underdense amorphous InGaZnO₄ of density 5.53 g/cm³, nearest metal to an H on metal at an O vacancy holding two H (charge 0); HSE06 ΔSCF on r2SCAN geometries (remark: not checked against measurements; a learned potential made the glass; some sites include a lasting rearrangement of the glass); Ga 2p core-level shift (CLS) averaged over 6 Ga sites and referenced to the mean Ga binding energy in the defect-free film -0.05 eV; Ga 2p binding energy minus its mean value in the defect-free film (minimum over 6 Ga sites) -0.40 eV; maximum ΔEB(Ga 2p) over 6 Ga-occupied sites, referenced to the mean for Ga in the defect-free film 0.48 eV; dispersion (1 s.d.) of gallium 2p core-level shifts among the 6 such sites occupied by gallium 0.29 eV; Zn 2p core-level shift (CLS) averaged over 4 Zn sites and referenced to the mean Zn binding energy in the defect-free film 0.13 eV; Zn 2p binding energy minus its mean value in the defect-free film (minimum over 4 Zn sites) -0.12 eV